According to PET-OMat-S+D3(BJ) (machine-learned potential), BaAg2SiS3Se (space group P1) has an E_f of -0.9 eV atom⁻¹.
According to PBEsol, K5H4Cl (space group Immm) has an E_f of -0.6 eV atom⁻¹.